Simulation summary

formula	space group	theory	remark	energy of mixing from Te2PtS6 and Se2PtS6 in the C2/m structure [meV/atom]
PtS6SeTe	#8	PET-OMat-S+D3(BJ) (machine-learned potential)	doubtful: the cell and its end members may not have kept one structure	6.125